DFT results

Calculations on MnNaRb₂O₄ (No. 11) with r2SCAN+U (remark: the magnetic order is undecided) yield a net magnetization of 0.25 μB per atom.
Calculations on CuBaBS₃ (No. 14) with r²SCAN yield a mean atomic volume of 22.6 Å^3/atom.